With r²SCAN + T-matrix and Boltzmann transport, we obtain for Y on Ge's site in rutile GeO2 (P42/mnm) (charge -1, no free-carrier scattering, 1e20 defects/cm³) (remark: this method missed its lab check on dopants that give free carriers; rough, as an atom is too loosely held to be harmonic) an average mass-only phonon-defect scattering rate at 1.5 THz of 0.0082 ns⁻¹, an average mass-only phonon-defect scattering rate at 2 THz of 0.028 ns⁻¹, an average mass-only phonon-defect scattering rate at 3 THz of 0.19 ns⁻¹, an average mass-only phonon-defect scattering rate at 4 THz of 1.2 ns⁻¹, an average mass-only phonon-defect scattering rate at 6 THz of 6.6 ns⁻¹ and an average mass-only phonon-defect scattering rate at 8 THz of 4.2 ns⁻¹.

With PBEsol (partly with r²SCAN force constants) + T-matrix and Boltzmann transport, we obtain for W on C's site in 3C-SiC (F-43m) (charge +2, W relaxed off the site, no free-carrier scattering, 1e20 defects/cm³) (remark: the same calculation in r2SCAN missed its lab check on dopants that give free carriers; from a small supercell, whose images affect the defect strongly) an average mass-only phonon-defect scattering rate at 2 THz of 4.8 ns⁻¹, an average mass-only phonon-defect scattering rate at 3 THz of 72 ns⁻¹, an average mass-only phonon-defect scattering rate at 4 THz of 790 ns⁻¹, an average mass-only phonon-defect scattering rate at 6 THz of 110 ns⁻¹, an average mass-only phonon-defect scattering rate at 8 THz of 66 ns⁻¹ and an average mass-only phonon-defect scattering rate at 12 THz of 94 ns⁻¹.

With r²SCAN + T-matrix and Boltzmann transport, we obtain for a B atom occupying a Ga lattice site in 3C-gallium phosphide (neutral charge state, defect density 1×10²⁰ cm⁻³) (remark: this method missed its lab check) an average mass-only phonon-defect scattering rate at 0.5 THz of 0.0064 ns⁻¹, an average mass-only phonon-defect scattering rate at 1 THz of 0.10 ns⁻¹, an average mass-only phonon-defect scattering rate at 1.5 THz of 0.56 ns⁻¹, an average mass-only phonon-defect scattering rate at 2 THz of 2.0 ns⁻¹ and an average mass-only phonon-defect scattering rate at 3 THz of 15 ns⁻¹.

Calculations on an As atom occupying an O lattice site in cubic magnesium oxide (Fm-3m, #225) (-1 charge state, 1 × 10²⁰ defects per cm³, excluding phonon scattering by free carriers) with HSE06 (partly with r²SCAN force constants) + T-matrix and Boltzmann transport (remark: the same calculation in r2SCAN missed its lab check on dopants that give free carriers) yield an average mass-only phonon-defect scattering rate at 2 THz of 0.63 ns⁻¹, an average mass-only phonon-defect scattering rate at 3 THz of 4.4 ns⁻¹, an average mass-only phonon-defect scattering rate at 4 THz of 24 ns⁻¹, an average mass-only phonon-defect scattering rate at 6 THz of 180 ns⁻¹, an average mass-only phonon-defect scattering rate at 8 THz of 32 ns⁻¹ and an average mass-only phonon-defect scattering rate at 12 THz of 19 ns⁻¹.